First-principles data

formula, space group, system, functional, remark, result
F₆NiPd, R-3, "(11-20) slab, d_slab = 4.9 Å", PBEsol+U, -, maximum spin magnetic moment on a single atom 1.808 Bohr magnetons
ordered In₀.₅Al₀.₅S, C2, -, r2SCAN, -, average volume per atom 26.8 A^3/atom
Hf₅MnSb₂, I4/mcm, "(1 0 1) slab, d_slab = 12.2 Å", PBEsol, -, DOS near EF (about ±0.2 eV) 0.932 states/eV per atom; spin polarization ratio near the Fermi energy 6.64 %; maximum spin magnetic moment on a single atom 1.307 Bohr magnetons
CsPbI3, Cmcm, "neutral Cs vacancy, 30-atom cell", HSE06, "doubtful: a missing or small moment may come from starting with too little spin, or none", computed widest DOS gap near the Fermi level EF 2.906 eV; computed energy of the lowest unoccupied state relative to the highest occupied state 0.000 eV